DFT results

| crystal | symmetry | system | method | result | experiment |
|---|---|---|---|---|---|
| CoPtH6 | R-3 | - | mBEEF | density of states within about 0.2 eV of the Fermi energy 0.074 states/eV per atom; spin polarization near the Fermi level 100 %; max. atomic spin moment m_s 1.012 Bohr magnetons | - |
| BaAg2 | P6/mmm | - | HSEsol | minimum optical phonon frequency ω_min at the Γ point (imaginary modes negative) 69.17 cm^-1 | - |
| HfTaGaC | P-3m1 | - | PET-MAD-S 1.6 (machine-learned potential) | cell volume per atom 15 Å³ per atom | - |
| SnGeSi4 | Cm | - | PBEsol | B_0 78 GPa | - |
| NbTi2RuN4 | P3m1 | on the lattice of NbMo2RuN4 | r²SCAN | calculated band gap E_g 0.0 eV | - |
| Te2Se | R3m | +1.2% biaxial strain in the (0001) plane | evGW@r2SCAN | calculated band gap E_g 0.6 eV | - |
| ordered CdS0.25Se0.25Te0.5 | I-42m | - | LDA | formation enthalpy -0.4 eV atom⁻¹ | - |
| Hg4SSe3 | R3m | - | PBEsol | minimum optical phonon frequency ω_min at the Γ point (imaginary modes negative) 18.62 cm^-1 | - |
| TaV3Pt4Al4 | P-43m | - | PBEsol+DMFT | largest long-lived d-shell local moment in the paramagnetic state 0.117 Bohr magnetons; largest instantaneous d-shell moment m_inst 1.940 Bohr magnetons | - |
| MnFeCo2Ni6 | Pm | - | r²SCAN | net magnetic moment μ 1.4 Bohr magnetons per atom | - |
| ordered Cs0.5K0.5S | Imm2 | - | HSE06 | formation enthalpy -1.0 eV atom⁻¹ | - |
| HfNb2Mn3 | P4/mmm | - | PBEsol | elastic stiffness c13 118.7 GPa; elastic stiffness c33 397.4 GPa; elastic stiffness c44 59.40 GPa; max. atomic spin moment m_s 0.145 Bohr magnetons; Hill-averaged Poisson ratio 0.324; longitudinal sound velocity v_l (polycrystalline) 5.651 km s⁻¹ | - |
| ZrMo2S8 | C2/m | - | r2SCAN+D3(BJ) | cell volume per atom 23 Å³ per atom | - |
| Ni2Si | Pmmn | - | r²SCAN | formation enthalpy -0.5 eV atom⁻¹ | Ni2Si (Pnma): formation enthalpy = -0.484 eV/atom (298 K) |
| NbSn2PtTe8 | P2/m | - | HSE12s | calculated band gap E_g 0.0 eV | - |
| InGaBP3 | P63mc | - | PBEsol | minimum optical phonon frequency ω_min at the Γ point (imaginary modes negative) 39.35 cm^-1 | - |
| Li4RaSb2 | R-3m | +1% biaxial strain in the (0001) plane | PBEsol | calculated minimum direct band gap 1.062 eV | - |
| La2Ir2Ni | Immm | - | HSE03 | density of states within about 0.2 eV of the Fermi energy 0.412 states/eV per atom | - |
| CaAl3Ge | Cm | on the lattice of CaGa3Ge | PBEsol | average nearest-neighbor distance ⟨d_NN⟩ 2.628 Å; first-shell ⟨d⟩ at the Al site 2.866 Å | - |
| h-TiAl2 | - | -1% biaxial strain in the (100) plane | EAM (force field) | strain energy per atom 1.927 meV per atom; mean biaxial stress (tension positive) -1.906 GPa | - |
| Rh2In2Sn | P-3m1 | - | PBEsol | in-plane ρλ product 10.90 10⁻¹⁶ Ω m²; out-of-plane (c-axis) ρλ product 17.42 10⁻¹⁶ Ω m²; Hill-averaged Poisson ratio 0.324; longitudinal sound velocity v_l (polycrystalline) 4.640 km s⁻¹; isotropic aggregate V_S 2.366 km s⁻¹; Debye temperature Θ_D from the average sound velocity 296.6 K | - |
| Ba2RhCu2 | R-3m | - | PET-MAD-S 1.6 (machine-learned potential) | VRH shear modulus G 9.55 GPa; Hill Young's modulus E_H 25.89 GPa; elastic stiffness c11 72.92 GPa; elastic stiffness c12 45.45 GPa; elastic stiffness c13 1.18 GPa; elastic stiffness c33 49.64 GPa | - |
| ordered Cs1.5Rb0.5NiO2 | Amm2 | - | r²SCAN | formation enthalpy -1.3 eV atom⁻¹ | - |
| Ba2CuZnAl2 | P-6m2 | - | PET-OMAD-S (machine-learned potential) | elastic stiffness c44 14.58 GPa; Hill-averaged Poisson ratio 0.359; longitudinal sound velocity v_l (polycrystalline) 3.435 km s⁻¹; isotropic aggregate V_S 1.609 km s⁻¹; Debye temperature Θ_D from the average sound velocity 177.9 K | - |